Simulation summary

[r²SCAN+rVV10] BaGa2Te2Se2 (space group Cccm): G-modulus = 17 GPa, Young's modulus = 42 GPa
[r²SCAN] ZrSiO4 (space group I41/amd): net magnetic moment μ = 0.00 μ_B/atom
[LDA] NiPrGe3 (space group #107): ρ_calc = 7.85 g cm⁻³, N(E_F) = 0.22 per eV per atom
[r²SCAN] Lu3As5O12 (11-20) surface (space group #146) (remark: may be polar): specific surface energy = 0.77 J/m^2